First-principles data

Compound  Symmetry  Method  Alloy formation enthalpy from the F$\bar{4}$3m parent compounds SiC and SiGe [meV/atom]
cubic Si$_4$GeC$_3$  P$\bar{4}$3m  GGA-PBEsol  396.2